Calculated properties

PBE0-D3(BJ) predicts that the gas-phase reaction ZrCp2Et2 → ZrCp2Et + Et has a Zr-L bond length in the reactant (L = leaving ligand, bound through C) of 2.277 Å, a total Wiberg-Mayer bond order to the dissociating ligand of 0.80, a reciprocal of the compliance constant of the bond that breaks of 146 N/m, an atoms-in-molecules (AIM) charge on the leaving ligand in the reactant of -0.53 e and a non-ZPE-corrected dissociation energy to fragments in their unrelaxed geometries of 301 kJ/mol.
PBE0-D3(BJ) predicts that the gas-phase reaction Zr(CH2tBu)Cl3 → ZrCl3 + CH2tBu has a Zr-L bond length in the reactant (L = leaving ligand, bound through C) of 2.176 Å, a total Wiberg-Mayer bond order to the dissociating ligand of 0.92, a reciprocal of the compliance constant of the bond that breaks of 189 N/m, an atoms-in-molecules (AIM) charge on the leaving ligand in the reactant of -0.43 e and a non-ZPE-corrected dissociation energy to fragments in their unrelaxed geometries of 334 kJ/mol.